Computed values

HSE06 on r2SCAN geometries predicts that an O atom (bonded to 3 In and 1 Ga; 3.97 Å from the defect) at an O vacancy (charge 0; the missing O was bonded to 3 In and 1 Ga; nearest metals In at 2.0 Å, Ga at 2.0 Å, In at 2.2 Å, In at 2.5 Å and Zn at 3.5 Å) in low-density amorphous InGaZnO$_{4}$ (4.75 g/cm³) (remark: such values missed their lab check; a learned potential made the glass) has a ¹⁷O QCC (C_Q) of 1.97 MHz.

ωB97M-V//ωB97X-D3(BJ) gives the pre-reaction adduct for gas-phase formation of Hf(OSiH$_{2}$OSiH$_{2}$OH)Cl$_{3}$ and HCl from HfCl$_{4}$ and HOSiH$_{2}$OSiH$_{2}$OH (singlet; second reactant: a molecular model of a pair of neighbouring silanols; surface modeled: silica) (remark: not checked against measurements) an enthalpy relative to the separated reactants at 298 K of -128.0 kJ/mol.

DFT (r2SCAN) predicts that an O atom (bonded to 3 In; 3.45 Å from the defect) at an O vacancy (charge +2; the missing O was bonded to 4 In; nearest metals In at 2.3 Å, In at 2.4 Å, In at 2.5 Å, In at 2.6 Å and In at 3.6 Å) in amorphous In-Ga-Zn-O (In:Ga:Zn = 3:1:1) (remark: such values missed their lab check; a learned potential made the glass) has a ¹⁷O QCC (C_Q) of 4.43 MHz and a quadrupolar asymmetry of 0.49.

r2SCAN + transition-state theory with r2SCAN vibrations predicts that the Rh vacancy on Si-terminated B20 RhSi(110) (ideal cut, lowest-energy termination) (remark: this method missed its lab check on pure metals' adatoms; a lower path may exist) has a log10[D$_{d}$ (cm²/s)] along [001] at T = 300 °C of -20.9, a base-10 logarithm of the surface mass-transport coefficient δD in cm³ s⁻¹ in the [001] direction at 100 °C, stoichiometric material of -49.0, a base-10 logarithm of the surface mass-transport coefficient δD in cm³ s⁻¹ in the [001] direction at 300 °C, stoichiometric material of -35.1 and a base-10 logarithm of the surface mass-transport coefficient δD in cm³ s⁻¹ in the [001] direction at 400 °C, stoichiometric material of -31.3.

optB88-vdW//rev-vdW-DF2 predicts that Ru(acac)2(CO)2 adsorbed on Ru(0001) precovered with 12.6 Si per nm² (1.59 nm² cell, acac: acetylacetonate) (remark: the same calculation in rev-vdW-DF2 missed its lab check on clean surfaces; the surface itself rearranges; an adsorbed state may be short-lived; the layer has a lower arrangement that the search missed; the search may have missed a lower arrangement of the layer; it binds differently on the clean surface) has an adsorption energy difference from the bare surface (positive if weaker) of 1.77 eV.

r2SCAN+rVV10 gives the reaction O(surface) + 2 HF(g) → 2 F(surface) + H2O(g) on reconstruction of the clean β-phase Ga$_{2}$O$_{3}$ (010) face, with 2.9 O removed per nm² and 2 F put in place of each (surface area of 1.37 nm² per cell) (remark: not checked against measurements; a rebuilt layer, which a real surface needn't reach) a mean reaction energy between zero coverage and this coverage of -2.51 eV and a mean ΔE$_{rxn}$ from 0.7 nm⁻² up to this coverage of -2.51 eV.

HSE06 on r2SCAN geometries predicts that a Zn atom (neighbours O at 1.92, 1.94, 2.03 and 2.14 Å; H at 1.83 Å; nearest metal Zn at 2.79 Å; 1.83 Å from the defect) at interstitial H (charge 0; as H on metal; nearest metals Zn at 1.7 Å, Zn at 1.8 Å, Zn at 1.9 Å, Zn at 2.8 Å and Zn at 3.5 Å) in non-crystalline Ga-Zn oxide of metal composition Ga:Zn = 1:2 (remark: a learned potential made the glass; the structure isn't a minimum in HSE06; this form is never the stable one in HSE06) has a local s spin magnetization inside the PAW sphere of -0.003 electrons, an atomic p spin population (PAW sphere) of 0.002 electrons and a d-projected spin population within the atomic PAW sphere of 0.030 electrons.

rev-vdW-DF2 predicts that tmeda adsorbed on Si-terminated CoSi2(111) precovered with 2.7 Co per nm² (1.12 nm² cell, tmeda: tetramethylethylenediamine) (remark: this method missed its lab check on clean surfaces) has an adsorption energy ΔE$_{ads}$ (exothermic negative) of -2.27 eV and an adsorption energy difference from the bare surface (positive if weaker) of -0.63 eV.

DFT (r2SCAN) predicts that an O vacancy holding one H in amorphous In-Ga-Zn oxide (In:Ga:Zn = 1:2:1) (charge -1, with H bonded to In at 1.75 Å, In at 2.29 Å, and 2.56 Å from the nearest O) (remark: a learned potential made the glass; this method's wavenumbers just missed their lab check) has a highest harmonic vibrational frequency of H of 1648 cm-1 and a Bader charge of the hydrogen atom of -0.42 e.

RPBE predicts that Lu on Al's site paired with one Al vacancy in Al3Lu in Pm-3m (remark: the same calculation in r2SCAN missed its lab check on diffusion in compounds) has an E$_{f}$,eff (300 °C, stoichiometric composition) of 2.86 eV.

rev-vdW-DF2 gives the band of the bend of OH bonded to Si (mixed with the Si-O stretch of OH bonded to Si; motion of the slab's own bonds; the lower in wavenumber of 2 such; one mode per cell) at the reacting site before the step O-SiHCl2* + H2O → O-SiHCl(OH)* + HCl (earlier: SiHCl3 binds at O-H and loses Cl as HCl) on amorphous SiO2 with 4.1 OH per nm² (1.5 nm² cell) (remark: not checked against measurements; one small patch, and a learned potential made the glass) an IR intensity per cell from the dynamic dipole normal to the surface of 1.5 km/mol.

optB88-vdW//rev-vdW-DF2 gives RuF3* on RuAl(100) (Al-terminated) with 11.2 F per nm² pre-adsorbed (surface cell area 1.07 nm²) (remark: the same calculation in rev-vdW-DF2 missed its lab check on clean surfaces; the surface itself rearranges; the layer rearranges into a higher form than its reference, and a lower one may exist) an adsorption energy ΔE$_{ads}$ (exothermic negative) of -3.93 eV.

hybrid DFT (HSE06) predicts that a peroxide defect (q = +2) formed by hole self-trapping in amorphous In-Zn oxide with In:Zn = 2:1 (on atoms within a few Å of an O site at the top of the valence band, originally bonded to Zn at 1.91 Å, Zn at 2.13 Å, In at 2.14 Å, In at 2.18 Å, Fermi level at the conduction band minimum, against the perfect film) (remark: a learned potential made the glass; not checked against measurements, and a related check on crystals missed; one site in one model; includes a lasting rearrangement of the glass) has an E$_{form}$, charge state +2 of 1.90 eV.

hybrid DFT (HSE06) gives a carbon-on-aluminum substitution ($\mathrm{C_{Al}}$) in corundum (alumina) (energetically preferred configuration in each charge state) (remark: not checked against measurements) a trap level E$_{t}$ − E$_{v}$ (0/+1) of 4.74 eV, a pressure coefficient of the (+1/0) charge transition level with respect to the valence band edge of -15 meV/GPa and a pressure coefficient of E$_{C}$ − ε(+1/0) of 67 meV/GPa.

rev-vdW-DF2 gives the transition state of hydrogen in-diffusion at the (111) surface of iridium (1.7 × 10¹⁴ H atoms/cm², between the preferred adsorption site and the preferred site up to 2.15 Å below the surface) a lower transverse-mode frequency of hydrogen in the rigid-lattice approximation of 1075 cm-1 and a H vibrational frequency (higher of two transverse modes, frozen lattice) of 1706 cm-1.

LAK on r2SCAN geometries predicts that an O atom (bonded to 4 In; 2.44 Å from the defect) at an O vacancy holding two H (charge +2; as one H on metal and a hydroxyl; the missing O was bonded to 3 In; nearest metals In at 2.1 Å, In at 2.5 Å, Zn at 2.8 Å, In at 2.9 Å and Zn at 3.4 Å) in amorphous In-Ga-Zn-O (In:Ga:Zn = 4:2:3) (remark: such values missed their lab check; a learned potential made the glass) has a ¹⁷O QCC (C_Q) of 2.69 MHz.